Calculated properties

According to PBEsol (partly with r²SCAN force constants) + T-matrix and Boltzmann transport, a nickel-for-carbon substitution (NiC) in 4H-SiC (4H, C k site, +2 charge state, off-center Ni, resembling a vacancy–interstitial pair, free-carrier scattering neglected, defect concentration 1×10²⁰ cm⁻³) (remark: the same calculation in r2SCAN missed its lab check on dopants that give free carriers; the defect's scattering is probably a little low; from a small supercell, whose images affect the defect strongly) has an average phonon-defect scattering rate at 2 THz of 1.9 ns⁻¹, an average phonon-defect scattering rate at 3 THz of 190 ns⁻¹, an average phonon-defect scattering rate at 4 THz of 50 ns⁻¹, an average phonon-defect scattering rate at 6 THz of 190 ns⁻¹, an average phonon-defect scattering rate at 8 THz of 160 ns⁻¹ and an average phonon-defect scattering rate at 12 THz of 160 ns⁻¹.